r2SCAN meta-GGA predicts that KBiTe₂ [R3̄m] has a static dielectric constant of 34.
rev-vdW-DF2 predicts that Ge2SSe [P4/mmm] has a formation energy of -0.3 eV per atom.
r2SCAN meta-GGA predicts that Fe₃CoNi₂ [C2/m] has a density of states within about 0.2 eV of the Fermi level of 0.823 states/eV per atom, a spin polarisation near the Fermi level of -67.26 % and a largest spin moment on one atom of 2.920 μB.
DFT (PBE) gives Ti₂Sn₃O₁₀ [Cmmm] a density of 5.735 g/cm³, a mean distance to the nearest neighbour of 2.003 Å, a lattice constant a of 6.723 Å, a lattice constant b of 6.733 Å and a lattice constant c of 15.66 Å.